DFT results

rhombohedral B1 Ga1 P2 (R3m), biaxially strained by +1.5% in the (10-10) plane; PBEsol; volume per atom: 16.0 Å3/atom
GaAlP2 (P21/m); GFN1-xTB (tight binding); volume per atom: 23.1 Å3/atom
rhombohedral Fe2 I1 K1 O6 (R3); SevenNet-0 (machine-learned potential) (remark: doubtful: the cell is unstable against strain in DFT); stiffness matrix element C44: 6.54 GPa; Poisson's ratio (Voigt–Reuss–Hill average): 0.344
monoclinic Na5CuO4 (sodium copper oxide) (C2/m); PBEsol (remark: doubtful); hole effective mass (harmonic mean over directions): 7.476 mₑ
ScGaAl2N4 (P-42m), +1.5% biaxial strain in the (001) plane; r2SCAN+rVV10; elastic strain energy: 3.234 meV per atom; average in-plane stress (tensile positive): 3.005 GPa
rhombohedral Cd2Fe3Si (cadmium iron silicide) (R-3m), biaxially strained by +1.6% in the (0001) plane; r2SCAN (remark: without LO-TO splitting); ω_max(Γ): 410 cm-1
LuZrTi2P2 (I4mm), -0.75% biaxial strain in the (001) plane; MACE-MPA-0 (machine-learned potential); softest optical mode frequency at q = 0 (negative if unstable): 119.8 cm-1
rhombohedral As1 Rb1 Te2 (R3m); LAK; me*: 0.14 mₑ